{"formula": "O at the Σ11 (113)[1-10] symmetric tilt grain boundary in fcc Al", "case": "1.08 solute atoms per nm²", "xc": "r2SCAN meta-GGA", "remark": "this method missed its lab check", "energy change on moving the solute from its most stable bulk Al site to the most stable segregation site (negative if bound) [eV]": -0.11}